Calculated properties

When diffusion of the pair of substitutional S and a vacancy on Si sites along the coincidence interface of C54 TiSi2(001) with N-terminated wurtzite AlN(000-1) (interface built from 4 and 9 surface cells respectively, rotated 0.1° relative to each other, AlN strain components 2.5% and 1.9%, shortest cell edge a and longest c) is calculated with RPBE (remark: the same calculation in r2SCAN missed its lab check; an idealized interface), the segregation energy referenced to the identical defect in bulk TiSi2 (negative values favor segregation) is -1.87 eV.
We ran r²SCAN on diffusion of the Ti self-interstitial along the (101) twin boundary in C54 TiSi2 (with a the shortest axis and c the longest) (remark: not checked against measurements) and found that its segregation energy referenced to the identical defect in bulk TiSi2 (negative values favor segregation) is 0.24 eV.